Computed values

Within r2SCAN+rVV10, CH₃F adsorbed on hydroxylated m-HfO₂(1̄11), 2.3 terminal + 2.3 bridging OH nm⁻² (molecular adsorption, coverage 0.76 nm⁻²) is found to have a shortest F_ads–Hf_surf bond distance of 2.33 angstrom, a largest change in C-F bond length on adsorption of 0.049 angstrom and a largest change in C-H bond length on adsorption of -0.004 angstrom.